DFT results

compound & space group & system & lab value & functional & remark & result \\
\hline
MFM capacitor of tetragonal (P4mm) BaTiO$_{3}$ (001) with its Ir-terminated IrAl(001) top and bottom electrodes shorted & - & 16 cation planes thick, ending in TiO2 below and BaO above, CsCl-type IrAl strained to fit the film, abrupt single-domain model, at the bottom electrode & - & LDA on r²SCAN+rVV10 geometries & the same calculation in r2SCAN+rVV10 missed its lab check; the electrode is strained by up to 6.2%; a band edge may be pinned at the Fermi level; carriers spilled into the film in r2SCAN+rVV10, so barriers and fields reflect a pinned band edge, not the interface; includes any change in the interface's bonding & Φ$_{n}$(P away from electrode) − Φ$_{n}$(P toward electrode) 0.36 eV \\
step Cu(CH$_{3}$N(CH$_{3}$)CH$_{2}$CH(CH$_{2}$)O)* → Cu* + CH$_{3}$N(CH$_{3}$)CH$_{2}$CH(CH$_{2}$)O* on the Al-terminated θ-CuAl$_{2}$(001) surface & - & - & - & harmonic transition-state theory on RPBE//rev-vdW-DF2 & - & log10 of the forward rate constant in s⁻¹ at 200 °C 6.0; log10 of the forward rate constant in s⁻¹ at 300 °C 7.1; log10 of the forward rate constant in s⁻¹ at 400 °C 7.9 \\
surface step MoOCl$_{4}$* + Al* → MoOCl$_{3}$* + AlCl* on the (321) face of molybdenum & - & - & - & harmonic transition-state theory on rev-vdW-DF2 & this method missed its lab check on barriers; the path may rise further; only an estimate, as no saddle converged; further bonds break past the saddle & log10 of the forward rate constant in site⁻¹ s⁻¹ at 200 °C and unit coverages 9.9; log10 of the forward rate constant in site⁻¹ s⁻¹ at 300 °C and unit coverages 10.3; log10 of the forward rate constant in site⁻¹ s⁻¹ at 400 °C and unit coverages 10.7; log10 of the site-normalized backward rate constant in s⁻¹ at unit coverages, 300 °C -0.1 \\
magnesium aluminium oxide spinel & No. 227 & Cu$_\text{Al}$ defect & - & r²SCAN with HSE06 band edges & this method missed its lab check on levels & zero-phonon line for electron capture in charge state 0 3.72 eV; reorganisation energy λ for electron capture by a centre of charge 0 1.16 eV; average phonon energy ⟨ħω⟩ for electron trapping at a defect of charge 0 74 meV; HR factor S, lower limit (e⁻ capture, charge state 0) 15.6; classical barrier for nonradiative electron capture in the 0 charge state 1.42 eV; emission linewidth at 300 K for electron capture by the 0 charge state 0.73 eV \\
bare C54-phase TiSi$_{2}$(001) & - & surface Si atom (bonded to 2 Si and 3 Ti, and to O of the adsorbate; 0.1 Å above the adsorbate-free surface's top heavy atom) beside adsorbed atomic O, coverage 0.64 × 10¹⁴ cm⁻² & - & RPBE ΔSCF on r²SCAN+rVV10 geometries & its lab check passed, but had no case like this; the thin slab distorts; the surface is metastable, as it has a lower form & Si 2p3/2 core-electron binding energy (CEBE) from E$_{F}$ on a scale anchored to one measured line 99.81 eV; E$_{B}$(Si 2p3/2) − E$_{B}$(substrate Si 2p3/2) 0.73 eV \\
bare Cu(111) & - & reaction C4H10N* + H2 → BuNH2 + H* at a full inhibitor layer of butylamine (bound by BuNH2 → C4H10N* + ½ H2; 6.1 per nm²), 1.48 nm² cell, gas at 10 Pa & - & transition-state theory on rev-vdW-DF2//r²SCAN+rVV10 & r2SCAN+rVV10 missed its lab check on layers' densities and losses; a higher saddle may lie on the way; an unconfirmed saddle; the saddle may be that of another motion; with estimated vibrations & log10(k_−1/s⁻¹) for the reverse step at 250 °C 1.8; log10 of the reactive sticking probability at 250 °C -9.7 \\
gas-phase reaction SnH3(OEt) → SnH3(OH) + C2H4 & - & - & - & r²SCAN-D4//PBE0-D3(BJ) & not checked against measurements & ΔH$_{rxn}$ at 298 K 61.4 kJ mol⁻¹ \\
initially bare anatase TiO2(101), after replacing 0.9 O per nm² by 2 F each & - & reaction O(surface) + 2 HF(g) → 2 F(surface) + H2O(g), 1.16 nm² cell & - & RPBE//r²SCAN+rVV10 & not checked against measurements & mean energy change of the reaction on going from zero to this coverage -1.04 eV \\
electron-induced heterolytic cleavage C$_{2}$HF$_{3}$ → C$_{2}$F$_{3}$⁺ + H⁻ in the gas phase & - & parent molecule: trifluoroethylene & - & CCSD(T)//ωB97X-D3(BJ) & not checked against measurements; a ground state's spin is unsure & thermochemical reaction threshold ΔE(0 K) 14.41 eV \\
layered hexagonal GaN doped with 8.33 cat% Gd, held flat & - & pinned to the wurtzite polymorph's (0001) surface mesh, biaxial in-plane strain of -3%, cation disorder from a single Ga$_{44}$Gd$_{4}$N$_{48}$ SQS & - & PBEsol & not checked against measurements & a-axis lattice constant 3.142 angstrom; unit-cell edge c 6.076 angstrom \\
free-standing puckered SnS ML with In at one Sn site & - & - & - & rev-vdW-DF2 & such values missed their lab check & transition level ε(+/−) measured from the VBM 0.58 eV; transition level ε(+/−) measured down from the CBM 0.93 eV; CTL (+1/-1) w.r.t. vacuum -4.21 eV \\
cobalt metal & No. 225 & suspended (111)-oriented film, 1.4 nm in thickness,, 7 ML, T = 300 K, I ∥ [10$\bar{1}$] & - & PBEsol & not checked against measurements & ballistic-limit G/W (chemical potential shift Δμ = -0.2 eV) 21.2 G₀/nm; ballistic-limit G/W (chemical potential shift Δμ = -0.1 eV) 22.3 G₀/nm; ballistic-limit G/W (chemical potential shift Δμ = +0.1 eV) 23.9 G₀/nm; ballistic-limit G/W (chemical potential shift Δμ = +0.2 eV) 25.0 G₀/nm \\
NiHf$_{4}$P & No. 124 & r2SCAN-relaxed structure & - & r2SCAN & - & ρ₀λ product along a (constant mean free path approximation) 22.0 ×10⁻¹⁶ Ω m²; product of bulk resistivity and electron mean free path for current along c, with constant mean free path 13.0 ×10⁻¹⁶ Ω m²; resistivity times electron mean free path (same λ for all states, from the directional mean of the conductivity) 17.8 ×10⁻¹⁶ Ω m² \\
isolated system of one neutral nickel atom and one neutral gallium atom & - & lowest potential curve found, separated-atom asymptote set to zero & - & scalar-relativistic LDA & not checked against measurements & pair potential V(r) at r = 0.25 Å 9013.0 eV; pair potential V(r) at r = 0.3 Å 5864.7 eV; pair potential V(r) at r = 0.35 Å 3997.2 eV; pair potential V(r) at r = 0.4 Å 2683.5 eV; pair potential V(r) at r = 0.45 Å 1852.1 eV; pair potential V(r) at r = 0.5 Å 1319.4 eV \\
4H-carborundum & - & Be$_\text{Si}$ defect, Si_h site, net magnetic moment 1 μB when the charge is -1 and 0 μB when it is -2 & SiC (6H, P63mc): defect level above the valence band = 600 meV (for Be, 300 to 1000 K, acceptor, second of two levels, Hall data), defect level above the valence band = 0.6 eV (for Be, acceptor, second level, thermal ionisation) & HISS & this method missed its lab check & transition level ε(−/2−) measured from the VBM 1.48 eV; transition level ε(−/2−) measured down from the CBM 2.20 eV \\
amorphous SiO$_{2}$ surface with an OH density of 4.1 nm⁻² & - & trimethylaluminium adsorbed on a full inhibitor layer of bis(dimethylamino)dimethylsilane (bound by SiMe2(NMe2)2 + H* → SiC4H12N* + C2H7N; 2.1 per nm²), A = 1.45 nm² per cell & - & rev-vdW-DF2//r²SCAN+rVV10 & not checked against measurements; one patch of a glass that a learned potential made; the slab has a lower form & non-dissociative adsorption energy (negative if bound) -1.12 eV \\